ωB97M-V/C-PCM//B3LYP-D4 with no outer waters and a literature proton hydration energy predicts that the aqueous equilibrium [Co(SO4)(H2O)5] ⇌ [Co(SO4)(OH)(H2O)4]⁻ + H⁺ (ligand, in any protonation state: sulfate) (remark: the same calculation in ωB97M-V/SMD missed its lab check) has a pK_a at 25 °C of 10.8.
CCSD(T)//PBE0-D3(BJ) predicts that the gas-phase reaction Hf(NMe2)3(NEtMe) → HfH(NMe2)3 + MeN=CHMe (remark: not checked against measurements) has a reaction enthalpy at 298 K of 175.7 kJ mol⁻¹.
r²SCAN+rVV10 gives a vacuum-separated Hf<sub>0.5</sub>Zr<sub>0.5</sub>O<sub>2</sub> (100) slab containing 4 cation layers and constructed from the monoclinic structure (space group P21/c) (alternately stacked hafnium and zirconium planes, uncoated) (remark: not checked against measurements) a layer-resolved ECoN averaged over both slab faces, cation layer 1 from the surface of 5.2 and a layer-resolved ECoN averaged over both slab faces, cation layer 2 from the surface of 6.7.
r2SCAN predicts that a Ga atom (with a share of the trapped electrons; neighbours O at 1.88, 1.93 and 1.96 Å; nearest metal Zn at 2.66 Å; 1.68 Å from the defect) at an O vacancy (charge 0; the missing O was bonded to 1 Ga and 2 Zn; nearest metals Zn at 1.5 Å, Ga at 1.7 Å, Zn at 1.9 Å, Zn at 3.2 Å and Zn at 3.5 Å) in amorphous InGaZnO<sub>4</sub> generated with a cooling rate of 3 K/ps (remark: such values missed their lab check; a learned potential made the glass) has a ⁷¹Ga quadrupole coupling constant (C_Q) of -21.8 MHz and a quadrupolar asymmetry parameter η<sub>Q</sub> of 0.52.
r2SCAN predicts that F segregant at the Σ3 (112)[1-10] STGB in bcc Mo (solute swapped for a Mo atom 0.7 Å from the plane of the boundary, one per 0.73 nm² of boundary area) (remark: this method missed its lab check) has an E<sub>seg</sub> relative to a substitutional site in bulk Mo (negative if bound) of -0.76 eV.
ωB97M-V/SMD//B3LYP-D4 gives the second transition state in the aqueous cleavage of the Si-O bond of Si(CH3)(OH)2-OH (a cluster model of a low-k organosilicate) by HF (3 further explicit waters, etchant at 1 mol/L, associative path; at this point: 2 H transfers) a Wiberg bond order (WBO) of the silicon–oxygen bond to the leaving group of 0.67, an IAO atomic charge at the Si centre of 1.82 e and an IAO partial charge of the leaving oxygen atom of -0.89 e.
scalar-relativistic Hartree-Fock predicts that an isolated pair of neutral Mg and Xe atoms (lowest electronic state found, head-on collision, by centre-of-mass energy) (remark: not checked against measurements) has a distance of closest approach at 1000 eV of 0.541 Å and a distance of closest approach at 3000 eV of 0.3612 Å.
r2SCAN gives an O atom (bonded to 4 In; 2.99 Å from the defect) at an O vacancy holding two H (charge 0; as two H on metals; the missing O was bonded to 4 In; nearest metals In at 2.1 Å, In at 2.1 Å, In at 2.3 Å, In at 2.5 Å and In at 3.5 Å) in amorphous oxide of In and Zn in the atomic ratio 1:1 (remark: not checked against measurements; a learned potential made the glass; includes a lasting rearrangement of the glass; with the core hole its sign may differ) an O 1s BE shift (initial state only) vs. mean O BE of the defect-free film of 0.42 eV and an initial-state oxygen 1s core-electron binding energy minus that of the same atom without the defect of 0.20 eV.
r²SCAN-D4//ωB97X-D3(BJ) gives gaseous GaMe(SH) (name: methyl(sulfanyl)gallium) (remark: not checked against measurements) an IP_vert of 7.72 eV, a first adiabatic ionization energy of 6.72 eV, a vertical electron affinity (VEA) of 1.05 eV, an adiabatic electron affinity EA_ad of 1.55 eV and a VDE (anion) of 1.88 eV.
r²SCAN-D4//ωB97X-D3(BJ) gives the gas-phase ion-pair formation e⁻ + SnF2(NH2) → SnF(NH2)⁺ + F⁻ + e⁻ (remark: not checked against measurements) an E<sub>th</sub> (thermochemical, 0 K) of 8.84 eV.
G0W0 from r²SCAN + r²SCAN relaxation energies predicts that the Cu<sub>Ti</sub> defect in tetragonal lead titanium oxide (remark: less sure for a partly filled d or f shell; the host's gap is unsure; a doubtful quasiparticle; not converged with the cell's size; not checked against measurements) has a (2−/3−) triple acceptor level above the valence band of 3.06 eV.
rev-vdW-DF2 predicts that SiH<sub>3</sub>SiH<sub>2</sub> adsorbed on the Co/Si termination of CoSi<sub>2</sub>(110) (remark: a bond is so stretched that an adsorbate may be little more than its pieces) has a sum of net atomic Bader charges over the adsorbate of -0.01 e, a work function shift on adsorption at 1 adsorbate per 1.21 nm² of -0.04 eV and a largest harmonic frequency of the adsorbed species of 2085 cm-1.
ωB97M-V//ωB97X-D3(BJ) predicts that the process CrO(OH)(g) + e⁻ → Cr(OH)(g) + O⁺(g) + 2e⁻ (remark: not checked against measurements) has an E<sub>th</sub> (thermochemical, 0 K) of 18.88 eV.
HSE06 on r²SCAN geometries predicts that the C vacancy at the Si core of the basal 90° Shockley partial in SiC in P63mc (4H polytype, Burgers vector 1/3⟨1-100⟩, line along ⟨11-20⟩, glide plane (0001), core structure: glide set, with the double-period reconstruction, one defect per 12.3 Å of line) (remark: not checked against measurements) has a bulk defect level (+2/+1) above E<sub>v</sub> of 1.67 eV, a bulk defect level (+1/0) above E<sub>v</sub> of 1.73 eV, a bulk defect level (0/-1) above E<sub>v</sub> of 2.73 eV and a bulk defect level (-1/-2) above E<sub>v</sub> of 2.74 eV.
transition-state theory on r²SCAN+rVV10 predicts that the reaction Hf(NMe2)4 → C8H23HfN4* + H* (by C-H scission; Hf(NMe2)4 = tetrakis(dimethylamido)hafnium) at a full inhibitor layer of acetylacetone (enol) (bound by Hacac → C5H7O2* + ½ H2; 2.7 per nm²), less one molecule per cell, on bare Co(0001) (1.47 nm² cell, gas at 10 Pa) (remark: not checked against measurements; with estimated vibrations) has an Arrhenius activation energy referenced to the adsorbed state at 250 °C of 0.52 eV, a log10(ν / s⁻¹) of the reaction out of the adsorbed state at 250 °C of 13.1, a log10[k(250 °C)/s⁻¹] for the adsorbed precursor state reacting of 8.1, a log10(k_−1/s⁻¹) for the reverse step at 250 °C of 6.2 and a log10 of the reaction probability per surface collision at 250 °C of -8.3.
optB88-vdW//r²SCAN+rVV10 predicts that dicarbonyl(methylcyclopentadienyl)(nitrosyl)molybdenum adsorbed on a full inhibitor layer of acetylacetone (enol) (bound by Hacac → C5H7O2* + ½ H2; 3.4 per nm²), less one molecule per cell, on bare TiN(100) slab (surface cell area 1.78 nm²) (remark: not checked against measurements; it binds more strongly between the inhibitors) has an energy of molecular adsorption, with negative values meaning bound of -0.71 eV.
r²SCAN+rVV10 gives Y-doped polar orthorhombic Hf<sub>0.5</sub>Zr<sub>0.5</sub>O<sub>2</sub> (Pca2₁) with Y on 6.25% of cation sites and charge-compensating vacancies on 1.56% of O sites (film orientation (111), +2% biaxial strain, Hf<sub>15</sub>Zr<sub>15</sub>Y<sub>2</sub>O<sub>63</sub> simulation cell, one quasi-random structure) a volume per cation of 34.61 Å3, an avg. polar displacement of anions vs. ideal fluorite lattice sites of 0.249 Å and a mean biaxial stress (tension positive) of 6.3 GPa.
r²SCAN on r²SCAN+rVV10 geometries gives a surface Al atom (bonded to 6 Ru and 4 Al, and to 2 Co of the adsorbate; 0.1 Å below the adsorbate-free surface's top heavy atom) beside reacted dicobalt hexacarbonyl tert-butylacetylene (split into C10H9Co2O4 (on Al and Ru), 2 × CO (on Ru) and H (on Ru)) on clean (110) surface of RuAl (adsorbate coverage of 1.00 per nm²) (remark: other products may be lower) a ground-state q<sub>Bader</sub>(Al) of 1.92 e and a final-state Bader charge of Al, including the core-hole charge of 0.44 e.
r2SCAN gives Al in Fm-3m (under a constant hydrostatic pressure of 4 GPa, in tension along [100], other stresses relaxed, stress and strain counted from the hydrostatic state) (remark: past the first instability in r2SCAN) a d(Al–Al) (most elongated Al–Al bond, tensile strain ε = 20%) of 3.028 Å, a d(Al–Al) (most elongated Al–Al bond, tensile strain ε = 22.5%) of 3.064 Å, a d(Al–Al) (most elongated Al–Al bond, tensile strain ε = 25%) of 3.101 Å, a d(Al–Al) (most elongated Al–Al bond, tensile strain ε = 27.5%) of 3.138 Å, a d(Al–Al) (most elongated Al–Al bond, tensile strain ε = 30%) of 3.175 Å and a d(Al–Al) (most elongated Al–Al bond, tensile strain ε = 32.5%) of 3.213 Å.
RPBE//rev-vdW-DF2 predicts that SiBrCl<sub>3</sub>(ads) → SiBrCl<sub>2</sub>(ads) + Cl(ads) on Si-terminated Mo<sub>5</sub>Si<sub>3</sub>(110) has a transition-state energy referenced to the vapour-phase reactant of 1.06 eV.
ωB97M-V//ωB97X-D3(BJ) gives the gas-phase dissociation IrCp(C2H4)(CO)⁺ → IrCp(CO) + C2H4⁺ (remark: not checked against measurements; a ground state's spin is unsure) an energy change on dissociation at 0 K of 5.66 eV.
scalar-relativistic r²SCAN predicts that the isolated neutral B–Ni diatomic system (lowest-lying electronic state obtained) has an energy difference ΔE between the second-lowest and lowest electronic configurations found at a separation of 0.1 Å of 0.89 eV, an energy difference ΔE between the second-lowest and lowest electronic configurations found at a separation of 0.125 Å of 0.85 eV, an energy difference ΔE between the second-lowest and lowest electronic configurations found at a separation of 0.15 Å of 0.67 eV, an energy difference ΔE between the second-lowest and lowest electronic configurations found at a separation of 0.2 Å of 0.23 eV, an energy difference ΔE between the second-lowest and lowest electronic configurations found at a separation of 0.25 Å of 0.06 eV and an energy difference ΔE between the second-lowest and lowest electronic configurations found at a separation of 0.3 Å of 0.11 eV.
ωB97M-V/SMD//B3LYP-D4 gives the aqueous cleavage of the Hf-O bond of Hf(OH)3-OTi(OH)3 (a cluster model of doped or mixed HfO2) by water (hydrolytic cleavage in neat water with 3 additional explicit waters) (remark: this method missed its lab check; the change with temperature is unreliable; the metal has fewer neighbors than in many solids, so may react far more easily than its film; the metal may hold too few waters; ωB97M-V's barriers on metals are below measured ones; forms with a further bridge, which can be much lower, were left out) a Δ‡G at 80 °C (greatest increase from the reactants or any preceding local minimum) of 78.3 kJ mol⁻¹, a log10 of the Eyring rate constant per bond (s⁻¹) in pure water at 80 °C of 1.3, a Δ‡G at 160 °C (greatest increase from the reactants or any preceding local minimum) of 81.3 kJ mol⁻¹ and a log10 of the Eyring rate constant per bond (s⁻¹) in pure water at 160 °C of 3.1.
PBE0-D3(BJ)//ωB97X-D3(BJ) predicts that the reactant complex of the gas-phase ligand exchange Cu(acac)2 + SiH3N(CH3)2 → Cu(N(CH3)2)(acac) + SiH3OC(CH3)(CHC(CH3)(O)) (doublet; acac: acetylacetonate) (remark: not checked against measurements) has a ΔH(298 K) relative to separated reactants of -41.5 kJ mol⁻¹.